Computed values

V7O6F2 (R-3m) was studied in r2SCAN+U+rVV10 (remark: the magnetic order is undecided), where its magnetic moment equals 0.0 μB per atom.